Simulation summary

Compound  Space group  Case  Theory  Nearest-neighbor As-Zn distance (charge state -1) [Å]  Δr(As) from the lattice site, q = -1 [Å]
MgZn3Se4  P-43m  substitutional arsenic on the magnesium site, ordered alloy  HSE06  2.47  0.80